Within EAM (force field), TiMo3W2PtAl in Pm is found to have a compression modulus of 242 GPa.